α-cristobalite SiO$_{2}$(101) with a surface Cl concentration of 4.9 × 10¹⁴ atoms/cm², etch step (*O)3SiCl + HF(g) + HF(g) → (*O)3SiF + HCl(g) + HF(g) (HF replacing Cl, with a second HF as the proton's relay), simulation cell of 1.63 nm² by HSE06-D3(BJ)//r2SCAN+rVV10 with a ωB97M-V cluster correction (remark: not checked against measurements) => co-adsorption energy of the two reactant molecules (negative if bound) -0.48 eV, reaction energy from separated reactants to separated products -0.48 eV, reaction energy from separated reactants to adsorbed products -0.96 eV, desorption energy E$_{des}$ of both gas-phase products 0.48 eV